HSE06 (relaxed in HSE06) predicts that interstitial hydrogen in low-density amorphous InGaZnO₄ (5.53 g/cm³) (168-atom sample no. 7, Fermi level at the conduction band minimum, against ½H2) (remark: a learned potential made the glass; not checked against measurements; includes a lasting rearrangement of the glass) has an energy of formation at the most favourable site as a hydroxyl group with two neighbouring trapped electrons (charge -1) of -0.56 eV.